DFT results

crystal  symmetry  case  method  result
tetragonal Fe2Ni3Pd  #123  -  LDA  DOS within ~0.2 eV of E_F 0.942 states/eV per atom; spin polarization P close to the Fermi level -51.12 %; maximum spin magnetic moment on a single atom 2.550 Bohr magnetons
EuGe2-type barium silicide  -  at p = 6 GPa  MS2  DOS within ~0.2 eV of E_F 0.312 states/eV per atom; ⟨v_F⟩ 5.982 10⁵ m/s
orthorhombic W3Rh  #71  -  r2SCAN+rVV10  DOS within ~0.2 eV of E_F 0.880 states/eV per atom; ⟨v_F⟩ 3.658 10⁵ m/s
ZrTaSi  I4/mmm  -  TM  DOS within ~0.2 eV of E_F 0.499 states/eV per atom; total energy with respect to the P4/nmm structure -4.01 meV per atom
cubic Nb6RhAu  #200  -  GGA-PBEsol  DOS within ~0.2 eV of E_F 0.964 states/eV per atom; G_Hill 87.05 GPa; modulus of elasticity (Hill average) 229.5 GPa; elastic stiffness coefficient c11 391.4 GPa; elastic stiffness coefficient c12 120.0 GPa; elastic stiffness coefficient c44 64.17 GPa
rhombohedral Ti3Se  #167  -  LDA  DOS within ~0.2 eV of E_F 1.310 states/eV per atom
AlB2-type hafnium diboride  #191  +1.5% (10-10) biaxial strain  OFR2  DOS within ~0.2 eV of E_F 0.096 states/eV per atom; strain energy E_s 7.956 meV per atom; average in-plane stress (tensile positive) 8.797 GPa
rhombohedral ZnCP2  #166  -  GGA-PBEsol  DOS within ~0.2 eV of E_F 0.386 states/eV per atom; ⟨v_F⟩ 7.053 10⁵ m/s
WRuNi2  P4/mmm  -  MS-B86bl  DOS within ~0.2 eV of E_F 0.737 states/eV per atom; total energy with respect to the I-4m2 structure 11.07 meV per atom
rhombohedral MgSc2N  #166  -  HSE  DOS within ~0.2 eV of E_F 0.485 states/eV per atom; ⟨v_F⟩ 3.428 10⁵ m/s; G_Hill 57.81 GPa; modulus of elasticity (Hill average) 140.9 GPa; elastic stiffness coefficient c11 201.9 GPa; elastic stiffness coefficient c12 49.63 GPa
tetragonal FeAgO4  #82  -  optB86b-vdW  DOS within ~0.2 eV of E_F 0.558 states/eV per atom; spin polarization P close to the Fermi level 77.10 %; maximum spin magnetic moment on a single atom 0.696 Bohr magnetons
tetragonal AlRh  #141  -  GGA-PBEsol  DOS within ~0.2 eV of E_F 0.815 states/eV per atom; ⟨v_F⟩ 4.011 10⁵ m/s; orientationally averaged unscreened plasma frequency 5.441 eV; in-plane Drude plasma frequency 5.805 eV; Drude plasma energy ħω_p along the c axis 4.629 eV; mean ρ_0 × λ over crystal directions 7.724 10⁻¹⁶ Ω m²